DFT results

1. CuInP2S6-type monolayer of CuInP2Se6, relaxed from a polar start, dipole pointing up: PBEsol in Quantum ESPRESSO on VASP's geometries (remark: not checked against measurements) out-of-plane 2D polarization (positive upward) 2.800 pC/m
2. RhAl (Pm-3m), free-standing 0.98 nm diameter [110] nanowire, 24 atoms per repeat, as Al12Rh12: PBEsol on rescaled r2SCAN geometries density of states at the Fermi level 0.350 states/(eV atom)
3. F in place of one Ti atom 1.0 Å below the Si-terminated C54-TiSi2(111) surface, axes a < b < c, F relaxes off the site: rev-vdW-DF2 (remark: the clean surface is partly reconstructed) height of F above the clean surface's top atoms 0.86 Å, displacement of F from the lattice site 2.30 Å, distance from F to the nearest Si 1.66 Å, Bader charge of F -0.88 e, largest displacement of a host atom 0.30 Å
4. BBr₃ adsorption complex on clean Cu(111), non-dissociative adsorption, θ = 1.14 nm⁻²: r2SCAN+rVV10 (remark: at best metastable, as a reacted form is lower in r2SCAN+rVV10) deformation energy of the surface 0.07 eV, deformation energy of the adsorbate 2.04 eV, interaction energy of the deformed adsorbate and surface -3.47 eV, nonlocal dispersion term of the adsorption energy -0.58 eV, zero-point energy change on adsorption -0.03 eV, highest harmonic wavenumber of the adsorbate 488 cm-1
5. 6-cation-layer free-standing (001) slab of C2/m θ-Al₂O₃, 2×1 slab supercell, top and bottom each binding 5 H₂O per 34 Å² cell, (hkl) in the 11.8 × 2.9 × 5.6 Å setting: LDA on r2SCAN+rVV10 geometries (remark: not checked against measurements; some molecules are loosely bound and turn easily; sensitive to the arrangement of H) magnitude of the difference between its faces' vacuum levels 0.01 eV
6. monoclinic ZrO₂ of space group P21/c doped with Gd (12.5% of cation sites) and Ce (6.25% of cation sites), compensated by vacancies on 3.12% of O sites, fully relaxed, single Zr₂₆Gd₄Ce₂O₆₂ SQS: r2SCAN+rVV10 (remark: not checked against measurements) shortest edge of the pseudocubic cell 5.224 Å, middle edge of the pseudocubic cell 5.234 Å, longest edge of the pseudocubic cell 5.394 Å
7. gas-phase dissociative ionization e⁻ + SnCl3(OPh) → SnCl3⁺ + OPh + 2 e⁻: r2SCAN-D4//ωB97X-D3(BJ) (remark: not checked against measurements) thermochemical threshold energy at 0 K 10.88 eV
8. bare Rh(111), O atom (bonded to N) of intact adsorbed N2O, coverage 1.01 per nm²: PBEsol ΔSCF on r2SCAN+rVV10 geometries (remark: at best metastable, as a reacted form is lower) core-level O 1s binding energy (from the Fermi level, calibrated to one measured line) 530.73 eV
9. substitutional F at the O site in low-density amorphous InGaZnO₄ (ρ = 5.53 g/cm³), original O-site coordination: 1 Ga + 2 Zn at 1.85, 1.87 and 1.97 Å, respectively: HISS (remark: a learned potential made the glass; not checked against measurements; one site in one model) reaction energy of filling the O vacancy (negative if favourable) (from ½F2, charge 0 when empty and +1 when filled, Fermi level at the conduction band minimum) -4.94 eV, reaction energy of filling the O vacancy (negative if favourable) (from ½F2, charge +2 when empty and +1 when filled, Fermi level at the conduction band minimum) -5.16 eV
10. gaseous GaH3(NHMe2), name: (dimethylamine)trihydridogallium: ωB97M-V//ωB97X-D3(BJ) (remark: not checked against measurements; the ion is at best metastable; a dipole-bound anion wouldn't show in this basis) adiabatic electron affinity (the anion is in loosely held pieces) -0.48 eV
11. tetragonal (P42/nmc) phase of Hf₀.₂₅Zr₀.₇₅O₂ doped with Sc on 6.25% of cation sites, with 1.56% of the O sites vacant for charge compensation, fully relaxed, single Zr₂₃Hf₇Sc₂O₆₃ SQS: DFT (LDA) (remark: the same calculation in r2SCAN+rVV10 missed its lab check) mean static permittivity (at fixed strain) 38.5, lowest principal static permittivity (at fixed strain) 21.1, middle principal static permittivity (at fixed strain) 46.7, highest principal static permittivity (at fixed strain) 47.8
12. reaction SiN(C(CH3)(NCH(CH3)2))(CH(CH3)2)* → iPr-amd* + Si* on Si-terminated CoSi2(111), iPr-amd: N,N'-diisopropylacetamidinate: rev-vdW-DF2 (remark: not checked against measurements) reaction energy (each species adsorbed separately) 0.52 eV
13. O vacancy holding two H in amorphous In-Ga-Zn oxide (In:Ga:Zn = 2:1:2), averaged across sites: hybrid DFT (HSE06) (remark: a learned potential made the glass; not checked against measurements) reaction energy per H of filling the vacancy from H2 gas (negative if favourable) (charge 0 when empty and 0 when filled, Fermi level at the conduction band minimum) 0.17 eV, reaction energy per H of filling the vacancy from H2 gas (negative if favourable) (charge +2 when empty and 0 when filled, Fermi level at the conduction band minimum) 0.21 eV
14. Sn(NMe2)4 adsorbed on hydroxylated monoclinic HfO2(-111), with 2.3 terminal OH and 2.3 bridging OH per nm², coverage 0.76 per nm², reacted: SnC8H25N4 (with H from the surface, on Hf and O): RPBE-D3//r2SCAN+rVV10 (remark: not checked against measurements; other products may be lower) reactive adsorption energy from the gas (negative if exothermic) -2.28 eV
15. the aqueous cleavage of the Si-O bond of Si(OPO(OH)2)(OSiH3)2-OSiH3 (a cluster model of SiO2) by F⁻, 3 further explicit waters, etchant at 1 mol/L, associative path: ωB97M-V/C-PCM//B3LYP-D4 (remark: this method missed its lab check) Gibbs energy barrier at 25 °C (largest rise from the reactants or any minimum reached first) 18.5 kJ/mol, log10 of the Eyring rate per bond in s⁻¹ (25 °C, 1 mol/L of etchant) 9.6
16. clean (100)-oriented tungsten surface, one impact of a neutral 8 eV He atom, incident along the normal, on a line that passes 0.90 Å from W at the top and 1.31 Å from W 1.5 Å below the top, slab at 0 K, at the moment of the greatest force on the projectile: r2SCAN+rVV10 on r2SCAN geometries (remark: not checked against measurements; one trajectory, not a mean) potential energy (relative to the slab at rest and the projectile far away) 5.74 eV